Q: What does RPBE//rev-vdW-DF2 give for O$_3$(ads) → O$_2$(ads) + O(ads) on Me-amd-precovered (2.4 nm⁻²) Ru(10$\bar{1}$5) (1.69 nm² cell, Me-amd: N,N'-dimethylacetamidinate) (remark: no saddle, as the path falls straight to the products; a reactant or product has no intact minimum)?
A: The apparent barrier along the proposed path, referenced to the gas-phase reactant is -2.01 eV.

Task: estimate the HSE06 result for C on O's site next to Ti on Zr's site in monoclinic ZrO2 [P21/c] (charge +1, spin 1/2, on the O site with 3 Zr at a mean 2.09 Å, about C1 symmetry, nucleus: O with 3 Zr at 2.04 to 2.15 Å, 2.85 Å from the atom with the most spin) (remark: this charge is never the stable one).
Answer: integrated p spin density inside the atomic PAW sphere 0.020 electrons

Q: What does binary-encounter-Bethe (BEB) theory on Hartree-Fock orbitals with an ωB97M-V threshold give for gaseous GeH2(OH2) (name: aquadihydridogermanium) (remark: this method missed its lab check)?
A: The maximum total ionisation cross section by electron impact is 7.28 Å².

Q: What does harmonic transition-state theory on rev-vdW-DF2 give for the reaction Rh(MeCp)(chd)* + O* → Rh(cyclo[CH2CHCHCHCHCH])(MeCp)* + OH* on Rh(111) precovered with 7.6 O per nm² (1.57 nm² cell, chd: 1,3-cyclohexadiene) (remark: this method missed its lab check on clean surfaces' barriers; includes a transfer of charge that depends on the cell, and is probably overstated; the layer has a lower arrangement that the search missed; the layer rearranges into a higher form than its reference, and a lower one may exist; the search may have missed a lower arrangement of the layer; may be too fast, as any rise to the separated fragments isn't counted)?
A: The log10(k$_f$/s⁻¹) at 200 °C, per site at unit coverages is 7.8, the log10(k$_f$/s⁻¹) at 300 °C, per site at unit coverages is 8.7 and the log10(k$_f$/s⁻¹) at 400 °C, per site at unit coverages is 9.3.